DFT results

With DFT (r2SCAN), we obtain for the (0001) surface plane of rhombohedral TaMn [R-3m] a surface energy of 2.66 J/m2.
With DFT (r2SCAN), we obtain for orthorhombic Ca3Co5Al2Si5 [Imm2] a density of 4.32 g/cm³, an energy above competing phases of 177 meV/atom, a cohesive energy of 4.41 eV/atom and a states at Fermi level of 0.47 per eV per atom.